PBEsol gives K2SnSeTe (P21/m) an atomic volume of 38.0 Å^3/atom. WC gives CrSO4 (C2/c) a largest atomic spin magnetic moment of 3.406 Bohr magnetons. PBEsol predicts that ordered In0.5Al0.5S (Cm) has an atomic volume of 23.4 Å^3/atom. PBEsol gives CuLaPd (P-62m) an electronic DOS in a window of about ±0.2 eV centered on the Fermi energy of 0.517 states/eV per atom. HSE06+BSE predicts that C6H12N3OP (R3m) has a binding energy of the lowest Q = 0 exciton of 1.630 eV, an excitation energy of the lowest-lying bright excitonic state of 4.724 eV and a refractive index at 589 nm including excitonic effects of 1.756. PBEsol gives ordered In0.6Al0.4As0.2Sb0.8 (C2) a formation energy of -0.12 eV atom⁻¹. PBEsol gives InAsO4 (C2221) (remark: doubtful: it relaxed to a cell whose proportions differ from the given one's by over 8%) an atomic volume of 14.8 Å^3/atom. r²SCAN gives VPd2 (Immm) (-2% biaxial strain in the (010) plane) a first-shell Pd bond distance (max.) of 2.729 angstrom and a perpendicular strain ε_⊥ along the (010) normal of 2.720 %. PBEsol gives CuBSSe (Cc) (at 16 GPa) an electron band mass of 0.41 m0. rev-vdW-DF2 predicts that SbN9 (R-3) (pressurized to 0.5 GPa) has a median photon energy hν for optical transitions of 5.093 eV. MACE-MPA-0 (machine-learned potential) predicts that Co4CuPt3 (Cm) has a K_0 of 209 GPa. r²SCAN predicts that SrTe3 (P-421m) (at 1 GPa) has an atomic volume of 32.7 Å^3/atom. PET-MAD-S 1.6 (machine-learned potential) predicts that K4Na2SbBi (P-6m2) (-3.6% uniaxial strain along [1-100], other dimensions held) has an E_strain of 5.053 meV per atom and a uniaxial stress σ (positive in tension) of -1.202 GPa. r²SCAN predicts that PAs3Te6 (P21/m) has a formation energy of 0.07 eV atom⁻¹. HSE06 predicts that Y2InGa2N5 (I4mm) (constrained to the Sc2InGa2N5 lattice) has a lowest photon energy hν with α ≥ 10 μm⁻¹ of 3.268 eV, an optical reflectivity at a wavelength of 589 nm of 23.87 %, a refractive index at 589 nm of 2.896, an extinction coefficient at 589 nm of 0.192, a refractive index at 193 nm of 2.814 and an extinction coefficient at 193 nm of 1.715. PBEsol gives NpPd5Al2 (I4/mmm) (remark: not the ground state) a lattice constant a of 4.112 angstrom, a unit cell dimension c of 14.80 angstrom, a ρ of 10.93 g/cm3 and an average nearest-neighbor distance ⟨d_NN⟩ of 2.645 angstrom.